Simulation summary

HfMg4Y5 (P4/mmm) by DFT-r2SCAN → mean Bader atomic volume of yttrium 23.0 Å^3, mean Bader atomic volume of magnesium 30.3 Å^3, mean Bader atomic volume of hafnium 39.8 Å^3
Fe3Ni4 (I4/mmm) by DFT-r2SCAN → mean Bader atomic volume of iron 10.8 Å^3, mean Bader atomic volume of nickel 11.5 Å^3
C8H6N3NaO2 (C2/c) by r2SCAN+rVV10 → mean Bader atomic volume of sodium 8.9 Å^3, mean Bader atomic volume of carbon 9.4 Å^3, mean Bader atomic volume of oxygen 17.5 Å^3, mean Bader atomic volume of nitrogen 12.9 Å^3, mean Bader atomic volume of hydrogen 6.2 Å^3
AgScSeS (R3m) by DFT-r2SCAN → mean Bader atomic volume of silver 22.7 Å^3, mean Bader atomic volume of scandium 10.4 Å^3, mean Bader atomic volume of selenium 27.6 Å^3, mean Bader atomic volume of sulfur 28.7 Å^3
Pt2Si3Ti3 (Cmcm) by DFT-r2SCAN → mean Bader atomic volume of titanium 10.8 Å^3, mean Bader atomic volume of platinum 22.4 Å^3, mean Bader atomic volume of silicon 14.4 Å^3
InNSc2 (Cmcm) by DFT-r2SCAN → mean Bader atomic volume of scandium 11.7 Å^3, mean Bader atomic volume of indium 29.1 Å^3, mean Bader atomic volume of nitrogen 15.1 Å^3
Al7AuLa2 (P4mm) by DFT-r2SCAN → mean Bader atomic volume of lanthanum 23.4 Å^3, mean Bader atomic volume of gold 35.2 Å^3, mean Bader atomic volume of aluminum 18.3 Å^3
AgLa6Pt (I4/mmm) by DFT-r2SCAN → mean Bader atomic volume of lanthanum 32.2 Å^3, mean Bader atomic volume of platinum 34.2 Å^3, mean Bader atomic volume of silver 29.1 Å^3
C16H10O4 (P21/c) by r2SCAN+rVV10 → mean Bader atomic volume of carbon 10.6 Å^3, mean Bader atomic volume of hydrogen 6.1 Å^3, mean Bader atomic volume of oxygen 14.0 Å^3
BaAgTe2S4 (I-42m) by r2SCAN+rVV10 → mean Bader atomic volume of silver 20.1 Å^3, mean Bader atomic volume of barium 25.4 Å^3, mean Bader atomic volume of tellurium 27.0 Å^3, mean Bader atomic volume of sulfur 25.2 Å^3
In7Sr2Zn (P-4m2) by DFT-r2SCAN → mean Bader atomic volume of strontium 22.3 Å^3, mean Bader atomic volume of zinc 22.9 Å^3, mean Bader atomic volume of indium 30.0 Å^3
Ag3Al5Y2 (Ibam) by DFT-r2SCAN → mean Bader atomic volume of yttrium 17.1 Å^3, mean Bader atomic volume of silver 29.4 Å^3, mean Bader atomic volume of aluminum 14.8 Å^3
Ag6Au3In2 (C2/m) by DFT-r2SCAN → mean Bader atomic volume of silver 17.0 Å^3, mean Bader atomic volume of gold 20.8 Å^3, mean Bader atomic volume of indium 17.0 Å^3
Y5AgAu2 (I4/mcm) by DFT-r2SCAN → mean Bader atomic volume of yttrium 19.4 Å^3, mean Bader atomic volume of silver 39.8 Å^3, mean Bader atomic volume of gold 35.9 Å^3
Ag2Ba2CoO2Se2 (I4/mmm) by DFT-r2SCAN → mean Bader atomic volume of silver 19.3 Å^3, mean Bader atomic volume of barium 23.4 Å^3, mean Bader atomic volume of cobalt 11.8 Å^3, mean Bader atomic volume of oxygen 13.5 Å^3, mean Bader atomic volume of selenium 27.5 Å^3
Ga2ScZn4 (Cmmm) by DFT-r2SCAN → mean Bader atomic volume of scandium 12.9 Å^3, mean Bader atomic volume of zinc 15.0 Å^3, mean Bader atomic volume of gallium 19.8 Å^3